Simulation summary

| compound | functional | remark | result |
|---|---|---|---|
| ZnSe/AlAs0.5P0.5 on GaAs0.6P0.4(110) | HSE06 + SOC | - | valence band offset of the first layer with respect to the second layer -0.198 eV; calculated bandgap of the first layer 2.33 eV; calculated bandgap of the second layer 2.06 eV |
| β-Al0.75In0.25GaO3/β-Al0.75Ga1.25O3 on β-Ga2O3(−201) | a dielectric-dependent hybrid + SOC | this method failed a lab check: barrier for holes | valence band offset of the first layer with respect to the second layer 0.159 eV |